First-principles data

Task: estimate the GGA-PBEsol result for a sheet of VReS4.
Answer: conduction band minimum below the vacuum level 4.39 eV

Task: estimate the DFT-LDA result for a 2D slab of indium aluminum gallium selenide In₃Al₂GaSe₆ (at the lattice parameters of In₃Al₂GaS₆) (remark: doubtful).
Answer: conduction band minimum below the vacuum level 4.36 eV